Simulation summary

When AlLaNY₂ (No. 123) is calculated with r2SCAN (remark: doubtful: the cell and its end members may not have kept one structure), the alloy formation enthalpy from the Pm3̄m parent compounds La₃AlN and Y₃AlN is 44.93 meV atom⁻¹.